Computed values

B₂CS (space group Pna2₁, No. 33) by r²SCAN -> formation energy -0.22 eV/atom
K₂Se (potassium selenide) (space group Pnma, No. 62) by r2SCAN+rVV10 -> formation energy -1.29 eV/atom [experimental value: K2Se (Fm-3m): formation enthalpy -372.6 kJ/mol]
ZrFe2Co4P4 (space group Amm2) by r²SCAN -> formation energy -0.63 eV/atom
LaCF (space group C2/m, No. 12) by r2SCAN+rVV10 -> formation energy -2.24 eV/atom
Y₂Mn₃Ru intermetallic (space group P6₃/mmc, No. 194) by r²SCAN -> formation energy -0.20 eV/atom
NaMgNiH6 (space group F-43m) by r²SCAN -> formation energy -0.16 eV/atom
Na₂ZnCo₂O₅ (sodium zinc cobalt oxide) (space group C2/m, No. 12) by r²SCAN -> formation energy -1.56 eV/atom
FeCuLaSrO₅ (space group P2/m, No. 10) by r2SCAN+U -> formation energy -2.42 eV/atom
ZnMnO₂ (zinc manganese oxide) (space group P4₁2₁2, No. 92) by r2SCAN+U -> formation energy -1.80 eV/atom
K₃NaTh₂O₆ (potassium sodium thorium oxide) (space group C2/c, No. 15) by r²SCAN -> formation energy -2.82 eV/atom
BiB₂O₃F₃ (space group P1, No. 1) by r²SCAN -> formation energy -2.53 eV/atom
RbI3 (space group Pa-3) by r2SCAN+rVV10 -> formation energy -0.88 eV/atom [experimental value: RbI3 (Pnma): formation enthalpy -82.8 kcal/mol (298 K)]